Zn2SSe (space group Pmn21)
functional: DFT-r2SCAN
lowest optical phonon at the zone centre (negative if imaginary): 58.58 cm⁻¹
mean electronic relative permittivity: 5.849
long-wavelength refractive index (mean over directions): 2.418

tungsten trisulfide (space group Pm-3m, No. 221)
functional: DFT-PBEsol
remark: doubtful
lowest optical phonon at the zone centre (negative if imaginary): 59.99 cm⁻¹

Ca3Hg2 (space group P4/mbm, No. 127)
functional: AM05
lowest optical phonon at the zone centre (negative if imaginary): 52.20 cm⁻¹

BiSbSe3 (space group R3m, No. 160), +0.5% (0001) biaxial strain
functional: PBE+D3(BJ)
lowest optical phonon at the zone centre (negative if imaginary): 48.27 cm⁻¹

titanium monosilicide (space group Cmmm, No. 65), -0.5% (010) biaxial strain
functional: DFT-PBEsol
lowest optical phonon at the zone centre (negative if imaginary): 143.3 cm⁻¹

ordered Ge0.25Si0.75O2 (space group Cmmm, No. 65)
functional: DFT-PBEsol
lowest optical phonon at the zone centre (negative if imaginary): 194.6 cm⁻¹

GaSe, sheet, -0.8% uniaxial strain along a shortest lattice vector
functional: PET-MAD-S 1.6+D3(BJ) (machine-learned potential)
lowest optical phonon at the zone centre (negative if imaginary): 53.14 cm⁻¹

β-Sn (space group I41/amd)
functional: DFT-PBEsol
lowest optical phonon at the zone centre (negative if imaginary): 43.79 cm⁻¹

Na3Y3Se5S (space group Cm, No. 8), at a pressure of 2 GPa
functional: DFT-r2SCAN
lowest optical phonon at the zone centre (negative if imaginary): 87.19 cm⁻¹
mean electronic relative permittivity: 5.394
long-wavelength refractive index (mean over directions): 2.323

cubic antiperovskite Sr3SnO
functional: PET-MAD-S 1.6 (machine-learned potential)
lowest optical phonon at the zone centre (negative if imaginary): 88.55 cm⁻¹

InBSb2 (space group P-4m2, No. 115), +2% (001) biaxial strain
functional: PET-OMAD-S (machine-learned potential)
lowest optical phonon at the zone centre (negative if imaginary): 63.28 cm⁻¹

RuCuAl6 (space group P-6m2, No. 187)
functional: PET-OMat-S (machine-learned potential)
lowest optical phonon at the zone centre (negative if imaginary): 81.56 cm⁻¹

MgCu2-type HfMo2
functional: DFT-r2SCAN
lowest optical phonon at the zone centre (negative if imaginary): 142.7 cm⁻¹

InS (space group C2/m), +2% biaxial strain in the (010) plane
functional: CHGNet 0.3.0+D3(BJ) (machine-learned potential)
remark: doubtful: it relaxed to a cell whose proportions differ from the given one's by over 8%
lowest optical phonon at the zone centre (negative if imaginary): 20.37 cm⁻¹

Be2Zn3S4Se (space group R3m, No. 160)
functional: PET-MAD-S 1.6+D3(BJ) (machine-learned potential)
lowest optical phonon at the zone centre (negative if imaginary): 49.51 cm⁻¹

SnSi5 (space group I-4m2, No. 119)
functional: DFT (LDA)
lowest optical phonon at the zone centre (negative if imaginary): 88.88 cm⁻¹

TaCrC2 (space group R-3m)
functional: SevenNet-l3i5 (machine-learned potential)
lowest optical phonon at the zone centre (negative if imaginary): 81.13 cm⁻¹

NaAgClBr (space group R3m, No. 160)
functional: RPBE
lowest optical phonon at the zone centre (negative if imaginary): 52.90 cm⁻¹

ThPd4Al8 (space group I4/mmm, No. 139)
functional: DFT-PBEsol
lowest optical phonon at the zone centre (negative if imaginary): 48.74 cm⁻¹

Ru2CoNiGe4 (space group R-3m, No. 166)
functional: SevenNet-0 (machine-learned potential)
remark: doubtful: it relaxed to a cell whose proportions differ from the given one's by over 8%
lowest optical phonon at the zone centre (negative if imaginary): -87.23 cm⁻¹

antimony(III) telluride (space group R-3m, No. 166), -1.5% (0001) biaxial strain
functional: PET-MAD-S 1.6+D3(BJ) (machine-learned potential)
lowest optical phonon at the zone centre (negative if imaginary): 54.35 cm⁻¹

Na3VO4 (space group I-42m), +2.4% biaxial strain in the (001) plane
functional: DFT-PBEsol
lowest optical phonon at the zone centre (negative if imaginary): 138.3 cm⁻¹
mean electronic relative permittivity: 2.676
long-wavelength refractive index (mean over directions): 1.636
birefringence (extraordinary less ordinary index): -0.009

GeHfO3 (space group Pm-3m, No. 221)
functional: DFT-PBEsol
lowest optical phonon at the zone centre (negative if imaginary): -233.4 cm⁻¹

Ba2TiNbO6 (space group P4/mmm, No. 123)
functional: DFT-PBEsol
lowest optical phonon at the zone centre (negative if imaginary): 98.44 cm⁻¹

MnPtP (space group F-43m, No. 216)
functional: PET-OMat-S (machine-learned potential)
lowest optical phonon at the zone centre (negative if imaginary): 198.7 cm⁻¹

Mg2Zn5S6Se (space group R3m, No. 160)
functional: SevenNet-l3i5 (machine-learned potential)
lowest optical phonon at the zone centre (negative if imaginary): 29.73 cm⁻¹

hcp platinum (space group P63/mmc, No. 194), +4.5% (0001) biaxial strain
functional: EAM (force field)
lowest optical phonon at the zone centre (negative if imaginary): 65.87 cm⁻¹

bismuth tellurochloride (space group P63mc, No. 186)
functional: MACE-MPA-0+D3(BJ) (machine-learned potential)
lowest optical phonon at the zone centre (negative if imaginary): 24.15 cm⁻¹

ordered In0.25Ga0.25Al0.5N (space group I-4, No. 82), uniaxial strain ε = -1.2% along [100]
functional: r2SCAN+D3(BJ)-ATM
lowest optical phonon at the zone centre (negative if imaginary): 181.6 cm⁻¹
mean electronic relative permittivity: 5.160
long-wavelength refractive index (mean over directions): 2.272

rock salt titanium nitride (space group Fm-3m, No. 225), +0.75% (001) biaxial strain
functional: r2SCAN+rVV10
lowest optical phonon at the zone centre (negative if imaginary): 507.9 cm⁻¹

AlGa2P2As (space group I-4m2, No. 119)
functional: DFT-PBEsol
lowest optical phonon at the zone centre (negative if imaginary): 80.73 cm⁻¹

half-Heusler TiCoAs (space group F-43m, No. 216), at a pressure of 5 GPa
functional: PET-OMat-S (machine-learned potential)
lowest optical phonon at the zone centre (negative if imaginary): 258.6 cm⁻¹